DFT results

Q: What does GFN1-xTB (tight binding) give for ordered NbW0.5Mo0.5Se4 (Pmm2, No. 25) ((010) biaxial strain, ε = -1%)?
A: The electronic density of states near the Fermi level (within about 0.4 eV) is 0.603 states/eV per atom, the E_strained − E_unstrained is 1.418 meV/atom and the avg. in-plane stress (+ = tension) is -1.302 GPa.